L21 InPt2Sc, (110) surface, t_film = 4.6 Å; r2SCAN+SOC; E_vac − E_F: 4.04 eV
trigonal AlCo2Si2 (P-3m1), (10-10) surface, t_film = 13.5 Å; DFT-LDA; E_vac − E_F: 5.02 eV
tetragonal AuV8 (I4/mmm), (100) surface, t_film = 8.9 Å; r2SCAN meta-GGA (remark: doubtful); E_vac − E_F: 3.61 eV
tetragonal Co2SrSb2 (I4/mmm), (101) surface, t_film = 8.0 Å; HISS; E_vac − E_F: 5.15 eV
tetragonal Mg2BaSi2 (I4/mmm), (100) surface, t_film = 13.8 Å; HSE06 hybrid DFT; E_vac − E_F: 3.15 eV
hexagonal AlZr4C2Sb (P-6m2), (11-20) surface, t_film = 8.3 Å; DFT-LDA; E_vac − E_F: 3.68 eV
tetragonal Fe5Cr4 (I4/mmm), (110) surface, t_film = 11.8 Å; mBEEF; E_vac − E_F: 4.81 eV
orthorhombic CoFe3Mn (Imm2), (010) surface, t_film = 3.5 Å; HSE06 hybrid DFT (remark: doubtful); E_vac − E_F: 4.35 eV
Ni3Ge (I4/mmm), (100) surface, 9.0 Å film; DFT-LDA; E_vac − E_F: 4.87 eV
tetragonal V7Si (I4/mmm), (100) surface, t_film = 4.2 Å; GGA-PBEsol; E_vac − E_F: 4.56 eV
monoclinic TiZrN2 (C2/m), (010) surface, t_film = 4.7 Å; GGA-PBEsol; E_vac − E_F: 3.13 eV
tetragonal ZnNiPtTi (I-4m2), (100) surface, t_film = 7.6 Å; r2SCAN+rVV10; E_vac − E_F: 4.58 eV